Ti2MnFeIr2Al2 [P-4m2] was studied in r²SCAN, where its magnitude of the Mn quadrupole coupling constant equals 0.655 MHz and its highest NQR transition frequency for Mn equals 0.197 MHz.
Within r²SCAN, La6NiIr2 [P21/c] is found to have a magnitude of the Ir quadrupole coupling constant of 502 MHz and a highest NQR transition frequency for Ir of 252 MHz.
V2AuC [R-3m] was studied in r²SCAN, where its magnitude of the Au quadrupole coupling constant equals 213 MHz, its highest NQR transition frequency for Au equals 106 MHz and its zz component of the C electric-field-gradient tensor in its principal axis system equals 0.01 ×10²¹ V/m².
Within r²SCAN, MgIrZn [Imma] is found to have a magnitude of the Ir quadrupole coupling constant of 773 MHz and a highest NQR transition frequency for Ir of 392 MHz.
Within r²SCAN+rVV10, AuIrBr4 [C2/c] is found to have a magnitude of the Ir quadrupole coupling constant of 104 MHz and a highest NQR transition frequency for Ir of 52.1 MHz.
Ba2IrNSe [P4/mmm] was studied in r²SCAN+rVV10, where its magnitude of the Ir quadrupole coupling constant equals 1207 MHz and its highest NQR transition frequency for Ir equals 604 MHz.
Cs2HgTaBr6 [Pmmn] was studied in r²SCAN+rVV10, where its magnitude of the Hg quadrupole coupling constant equals 31.7 MHz, its highest NQR transition frequency for Hg equals 15.9 MHz and its EFG asymmetry parameter η at the Ta site equals 0.08.
Within r²SCAN, CuAuSe2S2 [P21/m] is found to have a magnitude of the Au quadrupole coupling constant of 330 MHz and a highest NQR transition frequency for Au of 167 MHz.